Simulation summary

[DFT (r2SCAN)] CaAgGe (space group P-62m), +1% biaxial strain in the (0001) plane: theoretical energy gap = 0.0 eV
[DFT (r2SCAN)] triclinic Y4Mn9O17 (space group P1): largest local magnetic moment (spin contribution) = 4.480 μB
[rSCAN] monoclinic NaCrO2 (space group C2/m): total magnetic moment per atom = 0.0 μ_B/atom
[DFT (r2SCAN)] monoclinic ordered ZnS0.6Se0.4 (space group Cm), uniaxially strained by +2% along [001]: directional harmonic mean hole mass ⟨1/mh*⟩⁻¹ = 0.360 m_e, E_strain = 2.860 meV atom⁻¹, longitudinal stress in uniaxial tension (+) or compression (−) = 2.291 GPa
[DFT (LDA)] Hf2CoNiSi2 (space group R3m), +1% uniaxial strain along [0001], other dimensions held: electronic density of states near the Fermi level (within about 0.2 eV) = 1.384 states/eV per atom, largest local magnetic moment (spin contribution) = 0.001 μB
[DFT (PBEsol)] rhombohedral ordered NaCl0.8Br0.2 (space group R-3m), +2.4% biaxial (0001) strain at constant perpendicular cell length: average nearest-neighbour interatomic distance = 2.866 Å, shortest bond length from Na to its first coordination sphere = 2.855 Å, longest Na–X distance (X = first-shell neighbor) = 2.956 Å
[rSCAN] TiSSe, isolated sheet (remark: doubtful): work function Φ = 5.6 eV
[DFT (PBEsol)] hexagonal K2CO3 (space group P63/mmc): one-third of the trace of the high-frequency dielectric tensor = 2.283, isotropically averaged refractive index n(λ → ∞) = 1.511, optical birefringence (extraordinary minus ordinary) = -0.141; vs experimental value: K2CO3 (monoclinic): refractive index = 1.531 (at 589 nm, single index listed)
[PET-OMat-S (machine-learned potential)] Fe6PtNi (space group P4/mmm) (remark: doubtful: it relaxed to a cell whose proportions differ from the given one's by over 8%): formation energy = 0.0 eV per atom
[rev-vdW-DF2] orthorhombic CuFeSeTe (space group Pmm2), +0.8% isotropic strain within the (001) plane: total magnetic moment per atom = 0.0 μ_B/atom
[PW91] orthorhombic SrPbHf2O6 (space group Amm2) (remark: doubtful: it includes the strain energy of another functional's geometry): formation energy = -3.1 eV per atom
[PET-MAD-S 1.6 (machine-learned potential)] monoclinic K4LiInF8 (space group C2/m): formation energy = -3.0 eV per atom
[DFT (PBEsol)] trigonal AlB5N6 (space group P3m1): theoretical smallest valence-to-conduction band gap at the same k-point = 4.441 eV
[DFT (r2SCAN)] trigonal PbIrPAs (space group P3m1), -2% isotropic strain within the (0001) plane: electronic density of states near the Fermi level (within about 0.2 eV) = 0.419 states/eV per atom, mean magnitude of the group velocity on the Fermi surface = 6.768 10⁵ m/s, E_strain = 11.14 meV atom⁻¹, mean in-plane stress (negative in compression) = -3.443 GPa
[DFT (r2SCAN)] monoclinic La2Lu2N3F3 (space group Pm): a-axis lattice constant = 6.054 Å, b-axis lattice constant = 3.708 Å, c = 7.029 Å, theoretical density = 7.656 g/cc, average nearest-neighbour interatomic distance = 2.304 Å, conventional unit cell angle β = 92.34 degrees
[DFT (PBE)] tetragonal SrAl2PbO6 (space group P4/mmm), pressurized to 1.5 GPa: electronic density of states near the Fermi level (within about 0.2 eV) = 0.545 states/eV per atom